1. K2NiF4-type Rb₂MgF₄, ε_[100] = +3%, uniaxial: vdW-DF3-opt2 volume 16.5 Å³ per atom
2. RbCsGaF₅ (Pmmm): DFT (r2SCAN) mean electron mass 0.56 electron masses